Relaxed structures from a DFT study of Mg on In's site at the P core of the 30° Shockley partial in InP (F-43m)

They can include metastable forms and reference structures, such as a clean host or a free molecule. Learned potentials proposed many of the starting structures, and made any amorphous part.

The defect in the dipole's cell (In287MgP288, charge +1), relaxed in r2SCAN:
576
Lattice="22.3452 -20.4671 0.9988 21.172 20.4671 -0.9253 0 0 16.707" pbc="T T T"
P 13.005 9.781 -0.408
In 27.54 7.232 -0.251
P 27.513 9.781 -0.252
In 15.432 10.619 -0.28
In 29.909 10.647 -0.334
P 15.465 13.188 -0.257
P 17.887 6.378 -0.231
P 25.141 6.376 -0.189
In 20.301 7.22 -0.192
P 20.281 9.778 -0.21
In 22.693 10.627 -0.202
P 22.698 13.183 -0.165
In 17.891 14.034 -0.177
In 25.105 14.037 -0.197
In 25.204 3.823 -0.128
P 17.963 16.598 -0.084
P 25.13 16.589 -0.114
In 20.392 17.466 -0.061
In 15.799 0.405 0.039
In 22.943 0.415 0.038
P 13.474 -0.498 0.086
In 20.698 -2.981 0.174
In 28 -2.995 0.245
In 13.556 -3.008 0.309
P 30.526 -7.236 0.394
P 32.968 -3.757 0.374
In 11.176 -6.547 0.488
In 32.945 -6.353 0.486
P 11.231 -4.042 0.508
P 8.739 -7.284 0.626
In 6.351 -3.003 0.743
In 35.418 -3.022 0.806
P 6.377 -0.446 0.892
In 4.054 0.469 0.999
P 42.947 -0.44 1.101
P 35.721 -0.456 1.179
In 40.561 0.431 1.165
P 4.406 3.003 1.242
In 6.868 3.821 1.298
P 6.921 6.382 1.419
In 35.993 3.939 1.469
P 35.98 6.468 1.541
In 33.555 0.678 1.581
In 9.363 7.189 1.608
P 9.963 -0.643 1.678
P 11.884 2.904 1.695
P 33.571 3.158 1.694
In 31.145 7.291 1.716
P 31.135 9.829 1.74
In 11.794 10.65 1.662
In 14.29 3.806 1.823
P 14.239 6.371 1.756
P 28.759 6.403 1.837
In 16.66 7.217 1.846
P 16.651 9.78 1.82
In 26.306 10.63 1.843
P 19.175 2.974 1.948
In 28.792 3.855 1.88
P 21.519 6.375 1.904
In 23.925 7.225 1.897
P 23.9 9.779 1.884
In 19.07 10.624 1.877
P 19.092 13.186 1.912
P 26.303 13.182 1.877
In 21.508 14.04 1.932
P 26.418 2.969 1.968
In 21.581 3.821 1.97
P 21.567 16.599 2.023
In 23.981 17.467 1.999
P 24.191 -0.441 2.125
P 31.392 -0.433 2.096
In 12.261 0.383 2.109
In 19.339 0.425 2.135
In 26.584 0.42 2.102
In 21.95 -16.614 2.241
P 16.948 -0.429 2.181
P 19.534 -17.479 2.284
P 22.01 -14.058 2.33
In 24.431 -13.209 2.337
In 21.998 -6.388 2.34
P 21.934 -3.834 2.266
In 17.098 -2.977 2.302
In 24.343 -2.993 2.278
In 17.222 -13.171 2.384
P 17.207 -10.626 2.42
P 24.449 -10.648 2.37
In 19.618 -9.782 2.372
In 26.872 -9.809 2.417
P 19.587 -7.231 2.356
P 26.863 -7.244 2.388
P 14.713 -3.857 2.415
P 29.252 -3.83 2.368
In 31.681 -2.995 2.424
In 14.755 -6.402 2.45
In 29.286 -6.402 2.464
In 9.963 -3.102 2.492
P 31.725 -10.695 2.561
In 12.376 -9.806 2.565
P 12.357 -7.265 2.611
P 34.161 -7.232 2.603
In 7.532 -6.435 2.72
In 36.596 -6.421 2.821
P 7.557 -3.891 2.783
In 7.826 0.414 2.82
P 36.648 -3.846 2.906
In 39.097 -3.013 3.002
P 2.964 -0.441 3.106
P 39.298 -0.448 3.222
In 0.584 0.436 3.158
In 36.944 0.482 3.296
P 8.131 2.922 3.377
P 37.107 3.022 3.553
In 10.597 3.706 3.724
P 10.583 6.298 3.72
In 34.783 7.28 3.656
In 32.324 3.95 3.804
P 32.363 6.475 3.796
In 12.999 7.196 3.827
P 13.005 9.777 3.771
In 29.923 10.666 3.835
P 17.884 6.37 3.948
In 27.541 7.249 3.927
P 27.523 9.798 3.923
In 15.428 10.625 3.897
P 15.454 13.197 3.921
P 15.521 2.964 3.959
P 29.99 3.006 3.985
In 17.943 3.81 4.023
In 25.201 3.831 4.046
P 25.145 6.383 3.984
In 20.299 7.218 3.988
P 20.284 9.778 3.968
In 22.697 10.631 3.976
P 22.715 13.191 4.011
In 17.882 14.035 3.999
In 25.125 14.052 3.98
P 22.809 2.97 4.067
P 17.941 16.599 4.092
P 25.19 16.612 4.061
In 20.369 17.46 4.116
P 27.785 -0.451 4.218
P 20.586 -0.438 4.209
In 15.659 0.417 4.231
In 22.972 0.419 4.197
In 30.14 0.471 4.159
P 23.13 -17.474 4.329
In 25.557 -16.614 4.336
In 20.719 -2.989 4.349
In 18.357 -16.601 4.383
P 25.628 -14.057 4.431
In 20.81 -13.197 4.423
P 23.212 -7.238 4.436
In 18.379 -6.391 4.449
P 18.322 -3.841 4.381
P 25.575 -3.842 4.385
In 27.992 -3.005 4.432
P 13.223 -0.437 4.361
P 18.394 -14.048 4.466
In 28.057 -13.219 4.498
P 28.088 -10.654 4.517
P 20.817 -10.641 4.459
In 16.005 -9.795 4.524
In 23.233 -9.796 4.455
P 15.978 -7.251 4.521
In 25.631 -6.403 4.465
In 13.481 -2.982 4.476
P 13.601 -10.653 4.62
In 30.516 -9.817 4.629
P 30.524 -7.237 4.575
P 32.971 -3.768 4.574
In 11.118 -6.353 4.676
In 32.947 -6.365 4.67
P 11.062 -3.77 4.7
P 8.735 -7.255 4.8
In 6.438 -3.001 4.911
In 35.42 -3.01 4.996
P 6.727 -0.442 5.011
In 4.29 0.426 5.139
P 42.859 -0.444 5.278
In 40.479 0.436 5.341
P 35.695 -0.44 5.364
P 4.445 2.981 5.408
In 6.89 3.809 5.46
P 6.932 6.374 5.582
In 35.984 3.934 5.678
P 35.976 6.466 5.741
In 9.368 7.19 5.779
In 11.795 10.652 5.841
In 33.535 0.679 5.887
P 11.839 2.884 5.915
P 33.559 3.162 5.893
P 14.228 6.353 5.941
In 31.137 7.299 5.896
P 31.133 9.836 5.909
In 14.272 3.784 6.025
P 28.753 6.407 6.011
In 16.653 7.208 6.024
P 16.648 9.774 5.992
In 26.307 10.627 6.021
P 19.189 2.973 6.125
P 26.403 2.969 6.142
In 21.594 3.82 6.149
In 28.775 3.862 6.076
P 21.524 6.375 6.081
In 23.93 7.223 6.075
P 23.902 9.777 6.061
In 19.069 10.622 6.052
P 19.094 13.185 6.082
P 26.301 13.178 6.06
In 21.511 14.041 6.103
P 21.573 16.601 6.185
In 23.987 17.477 6.157
P 16.974 -0.437 6.279
P 24.16 -0.447 6.305
P 31.363 -0.446 6.28
In 19.364 0.423 6.271
In 26.541 0.419 6.283
In 21.932 -16.612 6.421
P 19.514 -17.478 6.464
P 22 -14.056 6.507
In 24.419 -13.201 6.516
P 24.444 -10.644 6.547
P 19.584 -7.235 6.543
In 21.994 -6.393 6.522
P 14.713 -3.857 6.537
P 21.929 -3.839 6.452
In 17.103 -2.987 6.456
In 24.337 -2.998 6.459
In 17.219 -13.175 6.572
P 17.205 -10.63 6.61
In 19.616 -9.786 6.555
In 26.867 -9.808 6.597
P 26.859 -7.244 6.567
In 14.762 -6.406 6.606
In 29.281 -6.404 6.646
P 29.244 -3.833 6.552
In 31.673 -3.005 6.624
In 12.111 0.399 6.553
P 31.727 -10.696 6.734
In 12.377 -9.814 6.702
P 12.362 -7.273 6.703
P 34.161 -7.233 6.786
In 7.531 -6.446 6.91
In 9.934 -3.099 6.928
In 36.591 -6.406 7.004
P 7.532 -3.903 7.003
P 36.636 -3.832 7.101
In 39.087 -3.008 7.186
P 2.994 -0.427 7.19
In 7.686 0.444 7.239
In 0.6 0.436 7.266
P 39.27 -0.446 7.416
In 36.9 0.464 7.542
P 8.094 2.964 7.578
P 9.939 -0.627 7.746
P 37.096 3.011 7.749
In 34.765 7.308 7.848
In 10.572 3.732 7.944
P 10.575 6.317 7.9
P 13.006 9.782 7.948
In 32.319 3.96 8.013
P 32.35 6.49 7.971
In 12.996 7.204 8.009
In 29.911 10.646 8.013
P 15.556 2.972 8.137
P 17.894 6.385 8.124
In 27.54 7.234 8.114
P 20.285 9.781 8.144
P 27.514 9.783 8.103
In 15.432 10.626 8.071
P 15.464 13.196 8.09
P 29.98 3.005 8.155
In 17.964 3.83 8.198
In 25.205 3.822 8.236
P 25.142 6.375 8.165
In 20.309 7.224 8.164
In 22.697 10.629 8.153
P 22.702 13.185 8.188
In 17.891 14.037 8.172
In 25.109 14.039 8.157
P 25.135 16.592 8.238
In 30.096 0.464 8.327
P 22.808 2.966 8.251
P 17.962 16.599 8.258
In 20.39 17.468 8.287
P 27.74 -0.452 8.377
P 20.547 -0.432 8.394
In 15.863 0.437 8.387
In 22.946 0.413 8.385
P 23.137 -17.477 8.493
In 25.566 -16.618 8.494
In 20.702 -2.983 8.527
P 13.526 -0.479 8.48
In 18.338 -16.608 8.569
P 18.393 -14.054 8.648
P 25.63 -14.06 8.596
In 20.806 -13.201 8.605
P 20.818 -10.646 8.638
In 23.232 -9.801 8.636
P 23.211 -7.244 8.615
In 18.365 -6.384 8.629
In 25.627 -6.406 8.645
P 18.299 -3.831 8.56
P 25.567 -3.848 8.563
In 27.98 -2.999 8.614
In 28.063 -13.231 8.666
P 28.089 -10.662 8.691
In 15.99 -9.782 8.704
P 15.958 -7.232 8.702
In 13.557 -3.029 8.652
P 13.575 -10.613 8.803
In 30.515 -9.816 8.803
P 30.524 -7.238 8.751
In 11.182 -6.556 8.845
P 32.977 -3.765 8.757
In 32.945 -6.355 8.85
P 11.232 -4.044 8.862
P 8.743 -7.283 8.976
In 6.356 -3.003 9.099
In 35.418 -2.936 9.189
P 6.399 -0.442 9.238
In 4.066 0.467 9.345
P 42.936 -0.438 9.435
In 40.544 0.428 9.49
P 35.588 -0.387 9.572
P 4.41 3.002 9.593
In 6.869 3.827 9.662
P 6.922 6.387 9.771
In 35.925 3.906 9.864
P 35.972 6.448 9.908
P 9.993 -0.629 9.99
In 9.361 7.204 9.961
In 11.795 10.657 10.019
P 11.891 2.913 10.066
P 33.521 3.132 10.053
P 14.243 6.377 10.114
In 31.136 7.31 10.075
P 31.132 9.847 10.091
In 14.298 3.814 10.196
P 28.76 6.394 10.195
In 16.664 7.222 10.202
P 16.654 9.785 10.169
P 23.906 9.781 10.239
In 19.073 10.629 10.23
In 26.311 10.635 10.2
P 26.309 13.187 10.232
P 19.184 2.976 10.31
P 26.422 2.969 10.328
In 21.591 3.821 10.331
In 28.808 3.84 10.277
P 21.526 6.377 10.26
In 23.933 7.226 10.255
P 19.094 13.19 10.262
In 21.51 14.044 10.284
P 31.26 -0.46 10.388
P 21.569 16.602 10.371
In 23.984 17.47 10.352
P 16.962 -0.423 10.536
P 24.167 -0.446 10.483
In 12.282 0.397 10.512
In 19.355 0.426 10.49
In 26.554 0.417 10.467
P 19.525 -17.483 10.635
In 21.94 -16.618 10.592
P 21.925 -3.838 10.622
In 24.333 -2.997 10.635
P 22.006 -14.062 10.683
In 17.207 -13.18 10.747
In 24.426 -13.214 10.692
P 24.444 -10.655 10.725
In 19.613 -9.787 10.728
P 26.853 -7.255 10.743
P 19.583 -7.236 10.713
In 21.993 -6.392 10.696
P 29.226 -3.85 10.726
In 17.101 -2.974 10.653
In 33.499 0.666 10.684
P 17.204 -10.633 10.778
In 26.866 -9.817 10.772
In 14.755 -6.39 10.803
In 29.272 -6.412 10.821
P 14.711 -3.843 10.768
In 31.639 -2.97 10.772
P 31.725 -10.685 10.911
In 12.376 -9.796 10.926
In 9.975 -3.087 10.851
P 12.357 -7.253 10.974
P 34.164 -7.228 10.962
In 7.539 -6.429 11.075
P 7.568 -3.882 11.136
In 36.598 -6.409 11.169
In 7.84 0.434 11.167
P 36.661 -3.842 11.252
In 39.11 -3.013 11.354
P 2.971 -0.438 11.45
In 0.586 0.435 11.494
P 39.358 -0.46 11.564
In 36.976 0.386 11.646
P 8.149 2.937 11.727
P 37.1 2.963 11.904
In 34.776 7.289 12.013
In 10.62 3.738 12.112
P 10.58 6.324 12.063
P 13.008 9.783 12.125
In 32.376 3.999 12.173
P 32.349 6.521 12.156
In 13 7.204 12.186
In 15.432 10.626 12.248
In 29.925 10.676 12.193
P 15.524 2.968 12.32
P 30.04 2.971 12.34
P 17.887 6.375 12.302
P 25.152 6.381 12.342
In 20.302 7.222 12.341
In 27.55 7.247 12.285
P 20.286 9.782 12.321
P 27.527 9.799 12.279
In 22.699 10.635 12.329
P 15.46 13.194 12.266
In 25.127 14.057 12.334
P 22.816 2.971 12.429
In 17.939 3.814 12.38
In 25.212 3.827 12.41
P 22.716 13.195 12.364
In 17.886 14.034 12.353
P 17.95 16.594 12.445
P 25.194 16.617 12.414
In 30.123 0.396 12.519
In 20.374 17.46 12.468
P 27.742 -0.455 12.581
P 20.586 -0.435 12.574
In 15.641 0.413 12.578
In 22.974 0.42 12.567
P 23.131 -17.475 12.676
In 18.324 -16.618 12.732
In 25.557 -16.616 12.688
P 25.561 -3.85 12.741
P 18.317 -3.835 12.737
In 20.715 -2.986 12.706
P 13.226 -0.397 12.738
P 18.393 -14.061 12.818
P 25.631 -14.058 12.783
In 20.805 -13.204 12.777
P 20.814 -10.647 12.814
In 23.23 -9.801 12.81
P 23.207 -7.243 12.791
In 18.378 -6.385 12.804
In 25.625 -6.408 12.82
In 27.974 -3.002 12.787
In 13.483 -2.925 12.825
In 28.061 -13.219 12.854
P 28.091 -10.653 12.871
In 16.006 -9.785 12.878
P 15.977 -7.241 12.874
P 30.532 -7.23 12.925
P 32.989 -3.737 12.907
P 13.605 -10.643 12.976
In 30.519 -9.809 12.984
In 11.117 -6.32 13.036
In 32.949 -6.33 13.018
P 11.064 -3.737 13.068
P 8.74 -7.244 13.157
In 6.444 -2.995 13.267
In 35.458 -2.984 13.349
P 6.739 -0.437 13.361
In 4.297 0.426 13.491
In 33.599 0.659 13.493
P 42.89 -0.447 13.628
In 40.513 0.432 13.686
P 35.843 -0.474 13.782
P 4.445 2.981 13.759
In 6.894 3.8 13.817
P 6.936 6.37 13.935
In 35.963 3.917 14.005
P 35.986 6.456 14.083
In 9.371 7.194 14.134
P 11.818 2.85 14.227
P 33.579 3.108 14.225
In 11.794 10.659 14.192
P 14.229 6.349 14.292
In 31.136 7.312 14.257
P 16.648 9.774 14.345
P 31.132 9.847 14.271
In 14.215 3.772 14.367
In 28.812 3.84 14.401
P 21.524 6.376 14.435
P 28.761 6.395 14.367
In 16.648 7.207 14.376
In 23.93 7.225 14.426
P 23.902 9.779 14.414
In 19.068 10.622 14.406
In 26.307 10.63 14.373
P 19.094 13.185 14.439
P 26.302 13.18 14.414
P 19.185 2.974 14.481
P 26.426 2.97 14.504
In 21.589 3.821 14.503
In 21.51 14.043 14.457
P 21.573 16.602 14.541
In 23.988 17.478 14.511
P 16.96 -0.431 14.638
P 31.497 -0.377 14.598
In 19.347 0.423 14.631
P 24.171 -0.443 14.678
In 26.558 0.419 14.658
P 19.519 -17.479 14.806
In 21.934 -16.612 14.769
P 21.928 -3.836 14.808
In 17.089 -2.978 14.809
In 24.337 -2.996 14.815
P 22.005 -14.056 14.859
In 17.219 -13.174 14.918
In 24.423 -13.2 14.868
P 24.448 -10.642 14.9
In 19.617 -9.783 14.907
P 19.584 -7.231 14.897
P 26.867 -7.24 14.918
In 21.994 -6.39 14.876
P 14.701 -3.846 14.888
P 29.26 -3.822 14.892
In 31.675 -2.919 14.927
Mg 12.074 0.401 14.896
P 17.208 -10.627 14.961
In 26.872 -9.804 14.95
In 14.758 -6.388 14.957
In 29.289 -6.391 14.992
P 31.727 -10.691 15.088
In 12.375 -9.802 15.053
P 12.36 -7.262 15.055
P 34.162 -7.226 15.131
In 7.532 -6.438 15.266
In 9.928 -3.037 15.306
In 36.6 -6.428 15.354
P 7.537 -3.898 15.359
P 36.663 -3.863 15.442
In 39.104 -3.01 15.541
P 2.996 -0.427 15.544
In 0.604 0.436 15.626
In 7.7 0.413 15.612
P 39.356 -0.456 15.785
In 37 0.464 15.844
P 8.087 2.95 15.932
P 9.959 -0.586 16.148
P 37.122 3.01 16.078
In 10.577 3.718 16.24
In 34.772 7.312 16.175
In 32.358 3.946 16.287
P 10.572 6.311 16.254
P 32.364 6.479 16.324
In 12.992 7.2 16.353
P 15.535 2.955 16.474
P 30.015 3.007 16.51
In 17.937 3.82 16.545
In 30.19 0.463 16.627
P 22.808 2.967 16.604
P 27.819 -0.441 16.743
P 23.137 -17.475 16.845
In 25.567 -16.618 16.847
P 20.543 -0.43 16.752
In 18.358 -16.604 16.913
P 25.634 -14.059 16.949
P 18.294 -3.826 16.913
P 25.583 -3.838 16.915
P 18.403 -14.05 16.995
In 20.814 -13.196 16.955
In 28.068 -13.232 17.018
P 28.092 -10.662 17.045
P 20.824 -10.641 16.99
In 23.238 -9.795 16.988
P 23.219 -7.237 16.967
In 18.364 -6.378 16.981
In 25.636 -6.398 16.994
P 13.578 -10.611 17.149
In 15.992 -9.777 17.051
P 15.956 -7.228 17.05
In 30.518 -9.817 17.158
